DFT results

Formula, Space group, Case, Theory, Remark, Result
zinc-blende AlP, F-43m, "C on Al's site, charge +1", r2SCAN + T-matrix, not checked against measurements; the defect's scattering is probably a little low; a weak resonance can come from the cell's size, resonant frequency of phonon–defect scattering 6.6 THz
shorted MIM structure with nickel-terminated NiAl(001) plates and a (001)-oriented P4mm KNbO3 insulator, -, "17 cation planes thick, ending in KO, CsCl-type NiAl strained to fit the film, abrupt single-domain model", r2SCAN+rVV10, not checked against measurements, min. principal electrode strain for lattice matching to the film (tensile > 0) -1.7 %; highest eigenvalue of the in-plane strain tensor of the electrode matched to the film (tension positive) -1.7 %
gas-phase ion-pair formation e⁻ + Zn(OEt)2 → Zn(OEt)⁻ + OEt⁺ (rearranged) + e⁻, -, -, r2SCAN-D4//ωB97X-D3(BJ), not checked against measurements, thermochemical threshold at 0 K 8.18 eV
the reactant complex of the gas-phase reaction HfI4 + Si(OH)(OSiH3)3 → Hf(OSi(OSiH3)3)I3 + HI, -, singlet; second reactant: a molecular model of a lone silanol; surface modeled: silica, ωB97X-D3(BJ), -, ΔS with respect to the free reactants at 298 K and 1 bar -227.8 J/(mol K); Hf–O bond length (additional bond between the reactants) 2.34 angstrom; Mayer bond index of the additional Hf–O bond joining the two reactants 0.28; sum of Hirshfeld atomic charges Σq over the fragment from reactant 1 -0.19 e
In-Ga-O in the amorphous phase (In:Ga at. ratio 3:1), -, "Ga atom (bonded to 4 O at 1.83 to 1.91 Å), defect-free, quenched sample 1", DFT-r2SCAN, such values missed their lab check; a learned potential made the glass, ⁷¹Ga C_Q 13.6 MHz; electric field gradient asymmetry parameter 0.66
diamond (C), -, "point defect I_C, charge +1", DFT-r2SCAN, -, I off-centering distance d_off 0.27 angstrom
one Br atom on unsupported monolayer graphene containing a six-atom ring vacancy with substitutional O at its 6 edge sites, -, at the transition state for passing through, r2SCAN+rVV10, within the noise, "harmonic wavenumber of the guest with the sheet held still (3rd highest mode, negative if imaginary) -65 cm-1"
bare (100)-oriented silicon surface with asymmetric dimers in a primitive (2×2) pattern, -, "C atom (bonded to 2 H and O, and to Si of the surface) of intact adsorbed HCHO, coverage 0.85 per nm²", PBEsol ΔSCF on r2SCAN+rVV10 geometries, -, "C 1s binding energy (referenced to the vacuum level of the adsorbate-free surface, calibrated to one measured line) 290.18 eV"